Calculated properties

| Compound | System | Theory | Remark | Areal density of contacts from the film's Hf to the electrode's O [per nm²] | Shortest length of contacts from the film's Hf to the electrode's O [Å] | Mean length of contacts from the film's Hf to the electrode's O [Å] | Areal density of contacts from the film's Zr to the electrode's Ir [per nm²] | Shortest length of contacts from the film's Zr to the electrode's Ir [Å] | Mean length of contacts from the film's Zr to the electrode's Ir [Å] |
|---|---|---|---|---|---|---|---|---|---|
| shorted metal-ferroelectric-metal structure of Pca2_1 Hf₀.₅Zr₀.₅O₂(001) with O-terminated IrO₂(100) as top and bottom electrodes | 8 cation planes thick, ordered alloy, rutile IrO2 strained to fit the film, abrupt single-domain model, polarization counted from cubic fluorite, at the interface that the polarization points away from | r2SCAN+rVV10 | not checked against measurements; the film became distorted at an interface; the film reconstructed here | 6.3 | 2.14 | 2.40 | 7.6 | 2.87 | 3.38 |